Computed values

Crystal; System; Theory; Remark; Absolute IR intensity A per cell (E ∥ surface, both directions summed) [km/mol]
a-SiO2 with 4.1 surface OH sites per nm²; "band of the Si-O stretch of OH bonded to Si (the lower in wavenumber of 2 such; one mode per cell) at the reacting site before the step O-H* + O-Hf(C5H5)(NMe2)2* → (O)2Hf(C5H5)(NMe2)* + HNMe2 (earlier: HfCp(NMe2)3 binds at O-H and loses NMe2 as HNMe2), 1.5 nm² surface cell"; DFT (PBEsol); "not checked against measurements; one small patch, and a learned potential made the glass; rough, from few k-points"; 260